DFT results

Compound & Space group & Case & Functional & Result \\
\hline
ZnHg4Se2Te3 & I-4m2, No. 119 & on the lattice of CdHg4Se2Te3 & HISS & calculated minimum direct energy gap 0.411 eV \\
Sr2Ni2Ru2Si3Ge & C2, No. 5 & +1.5% biaxial strain in the (001) plane & PET-OMat-S (machine-learned potential) & volume 18.3 Å^3/atom \\
high-temperature hexagonal BaAl2O4 & - & -1.5% uniaxial strain along [1-100] & PET-MAD-S 1.6+D3(BJ) (machine-learned potential) & elastic strain energy 1.190 meV atom⁻¹; axial stress under uniaxial loading (tensile positive) -1.731 GPa \\
NbTaRuC & P-6m2 & - & PBEsol & D(E) averaged from about 0.2 eV below to about 0.2 eV above E_F 0.590 states/eV per atom; Voigt–Reuss–Hill shear modulus 99.01 GPa; E_Hill 264.5 GPa; second-order elastic constant C11 424.7 GPa; second-order elastic constant C12 193.6 GPa; second-order elastic constant C13 171.3 GPa \\